Simulation summary

BiGaTeO6 (P-31c), (0001) surface / DFT (r2SCAN) / valence band maximum below the vacuum level: 5.48 eV
In2CS (I-42d) / r²SCAN with the gap of HSE06, with independent particles / maximum principal index of refraction at λ = 1550 nm: 2.81
Nb2Ba3O8 (R-3) / hybrid DFT (HSE06) / calculated direct band gap: 6.28 eV
Mn4ZrCaSi4(001) surface (P4/mmm) / DFT (r2SCAN) / surface energy per unit area: 1.49 J/m^2
BeCd3S4 (Pmn21), temperature: 900, bands: hse06, carriers: holes, doping: 19 / strained cells' stresses (r²SCAN+rVV10) / input longitudinal modulus for the AMSET calculation: 102 GPa
Mn4MgO8 (P-1) / r²SCAN+U / volume: 11.1 Å3/atom
HgGa4As4Se (R3m), (0001) surface / r²SCAN+rVV10 (remark: may be polar) / surface energy per unit area: 0.81 J/m^2
In2Ni6Ho3 (Im-3m) / DFT (r2SCAN) / heat of formation: -0.42 eV atom⁻¹